First-principles data

At the PBEsol level, ordered Cd0.25Mg0.5Zn0.25O (Amm2, orthorhombic) (ε_biax = +1.2% in the (001) plane) shows an energy relative to the unstrained cell of 1.940 meV/atom and a mean in-plane stress, positive in tension of 2.033 GPa. At the PBEsol level, ordered Hf0.5Zr0.5SiO4 (I-4m2, tetragonal) (ε_biax = +1.5% in the (001) plane) shows a volume of 11.1 Å³/atom.